r²SCAN and r²SCAN+rVV10 run on KLiTe in P4/nmm finished: maximum polar LO phonon wavenumber = 348 1/cm
r²SCAN and r²SCAN+rVV10 run on InPS4 in C2/m finished: maximum polar LO phonon wavenumber = 604 1/cm
r2SCAN run on Sr2PdPtO6 in R-3 finished: maximum polar LO phonon wavenumber = 599 1/cm
r2SCAN run on CuNbO3 in P21/c finished: maximum polar LO phonon wavenumber = 776 1/cm
r²SCAN and r²SCAN+rVV10 run on CaC2S2O6F6 in R-3 finished: maximum polar LO phonon wavenumber = 1311 1/cm
r²SCAN and r²SCAN+rVV10 run on pyrite-type MgTe2 finished: maximum polar LO phonon wavenumber = 255 1/cm
r2SCAN run on SrVF7 in P21/m finished: maximum polar LO phonon wavenumber = 731 1/cm
r²SCAN+U and HSE06 run on Ni2Ge3O8 in C2/m finished: maximum polar LO phonon wavenumber = 764 1/cm
r²SCAN+U+rVV10 and HSE06 run on Cs3Fe2Br9 in P63/mmc finished: maximum polar LO phonon wavenumber = 256 1/cm
r2SCAN run on defect chalcopyrite CdAl2S4 in I-4 finished: maximum polar LO phonon wavenumber = 501 1/cm
r2SCAN run on Ba5Nb4O15 in P-3m1 finished: maximum polar LO phonon wavenumber = 855 1/cm
r2SCAN run on AgMg2InS4 in Cm finished: maximum polar LO phonon wavenumber = 407 1/cm
r2SCAN run on Li4SrP2 in R-3m finished: maximum polar LO phonon wavenumber = 475 1/cm
r2SCAN run on Heusler Fe2VAl finished: maximum polar LO phonon wavenumber = 436 1/cm
r2SCAN run on Hf2TiO6 in P42/mnm finished: maximum polar LO phonon wavenumber = 753 1/cm
r²SCAN and r²SCAN+rVV10 run on Ca2BiF in P21/c finished: maximum polar LO phonon wavenumber = 370 1/cm
r²SCAN+U and HSE06 run on GeV3O9 in Cc finished: maximum polar LO phonon wavenumber = 1020 1/cm
r²SCAN and r²SCAN+rVV10 run on Sr2SnSe3 in C2/c finished: maximum polar LO phonon wavenumber = 198 1/cm
r2SCAN run on monoclinic Ag3VO4 finished: maximum polar LO phonon wavenumber = 827 1/cm
r²SCAN+U run on CeH2CP2O6 in C2/m finished: maximum polar LO phonon wavenumber = 3081 1/cm
r2SCAN run on double perovskite Ba2YSbO6 in Fm-3m finished: maximum polar LO phonon wavenumber = 715 1/cm
r²SCAN+U and HSE06 run on FeTi(PO4)2 in P21/m finished: maximum polar LO phonon wavenumber = 1299 1/cm
r2SCAN run on MgScAlO4 in R3m finished: maximum polar LO phonon wavenumber = 811 1/cm
r2SCAN run on RbAuO in I4/mmm finished: maximum polar LO phonon wavenumber = 565 1/cm